{"compound": "monoclinic HfO₂", "system": "tantalum on the hafnium site adjacent to yttrium on the hafnium site, charge-state-specific ground-state geometry", "method": "DFT-HSE06", "remark": "the supercell may bias an open shell's anisotropy; its two charges lie on unlike sites or axes; not checked against measurements", "(0/-1) charge transition level above the VBM at -1.5% hydrostatic volume change [eV]": 4.835, "(0/-1) charge transition level above the VBM at +1.5% hydrostatic volume change [eV]": 4.756, "CTL (0/-1) referenced to the valence band edge, -2% in-plane biaxial strain on (001) [eV]": 4.945, "CTL (0/-1) referenced to the valence band edge, +2% in-plane biaxial strain on (001) [eV]": 4.672, "(0/-1) charge transition level above the VBM at -1% strain under uniaxial stress along [100] [eV]": 4.839, "(0/-1) charge transition level above the VBM at +1% strain under uniaxial stress along [100] [eV]": 4.733}
{"compound": "gallium nitride GaN", "system": "arsenic on the nitrogen site adjacent to phosphorus on the nitrogen site, charge-state-specific ground-state geometry", "method": "DFT-HSE06", "remark": "not checked against measurements", "(+2/+1) charge transition level above the VBM at -1.5% hydrostatic volume change [eV]": 1.025, "(+2/+1) charge transition level above the VBM at +1.5% hydrostatic volume change [eV]": 0.985, "CTL (+2/+1) referenced to the valence band edge, -2% in-plane biaxial strain on (001) [eV]": 1.114, "CTL (+2/+1) referenced to the valence band edge, +2% in-plane biaxial strain on (001) [eV]": 0.788, "defect level E(+2/+1) − E_v in the most stable orientation, uniaxially stressed along [100] to -1% strain [eV]": 1.066, "defect level E(+2/+1) − E_v in the most stable orientation, uniaxially stressed along [100] to +1% strain [eV]": 0.992}